compound, system, method, remark, result
BN in the cubic F-43m structure with 1.56% of the N atoms replaced by Ge (1.3×10²¹ cm⁻³), "periodic array of neutral dopants, at the undoped r2SCAN lattice, site symmetry 3m, no spin-orbit coupling", LAK on r2SCAN geometries, "not checked against measurements; another form is close in energy, and other methods may prefer it", calculated mean energy of the second-lowest majority-spin impurity band in the gap (above the valence band edge) 1.79 eV; calculated bottom of the second-lowest majority-spin impurity band in the gap (above the valence band edge) 1.65 eV; calculated top of the second-lowest majority-spin impurity band in the gap (above the valence band edge) 1.99 eV; filling of the second-lowest majority-spin impurity band in the gap 100 %; share on Ge of the second-lowest majority-spin impurity band in the gap 34 %; share on Ge's neighbors of the second-lowest majority-spin impurity band in the gap 27 %
Zn₂SnO₄ (P₄₁₂₂) with 6.25% of the Zn sites occupied by Ta (1.5×10²¹ cm⁻³), "periodic array of neutral dopants, site beside 6 O, at the undoped r2SCAN lattice, site symmetry 1, no spin-orbit coupling", TASK on r2SCAN geometries, not checked against measurements; its carriers are neither clearly free nor bound, calculated mean energy of the second-lowest majority-spin impurity band in the gap (above the valence band edge) 1.96 eV; calculated bottom of the second-lowest majority-spin impurity band in the gap (above the valence band edge) 1.71 eV; calculated top of the second-lowest majority-spin impurity band in the gap (above the valence band edge) 2.03 eV; filling of the second-lowest majority-spin impurity band in the gap 100 %; share on Ta of the second-lowest majority-spin impurity band in the gap 8 %; share on Ta's neighbors of the second-lowest majority-spin impurity band in the gap 34 %
Tl-doped 3C-SiC (F-43m) with 6.25% of the C sites substituted (3.0×10²¹ cm⁻³), "periodic array of neutral dopants, at the undoped r2SCAN lattice, no spin-orbit coupling", TASK on r2SCAN geometries, not checked against measurements; the valence band edge is ill-defined, calculated mean energy of the second-lowest majority-spin impurity band in the gap (above the valence band edge) 1.72 eV; calculated bottom of the second-lowest majority-spin impurity band in the gap (above the valence band edge) 1.26 eV; calculated top of the second-lowest majority-spin impurity band in the gap (above the valence band edge) 2.19 eV; filling of the second-lowest majority-spin impurity band in the gap 78 %; share on Tl of the second-lowest majority-spin impurity band in the gap 32 %; share on Tl's neighbors of the second-lowest majority-spin impurity band in the gap 24 %